r²SCAN predicts that an O atom (bonded to 1 In, 1 Ga and 1 Zn; 3.09 Å from the defect) at an O vacancy holding one H (charge -1; as H on metal; the missing O was bonded to 1 Ga and 3 Zn; nearest metals Zn at 2.0 Å, Ga at 2.2 Å, Zn at 2.5 Å, Zn at 2.5 Å and Zn at 2.7 Å) in low-density amorphous structure of InGaZnO<sub>4</sub> at 5.53 grams per cubic centimetre (remark: not checked against measurements; a learned potential made the glass; it may ionize in a larger cell; metals trap two of the electrons, and in HSE06 such forms are almost never as stable as charge +1; without the cell's charged background, about 0.2 eV higher per unit of positive charge; with the core hole its sign may differ) has an initial-state O 1s binding-energy shift (relative to its element's mean in the defect-free film) of 0.36 eV and an initial-state O 1s binding-energy shift (relative to the same atom without the defect) of 0.20 eV.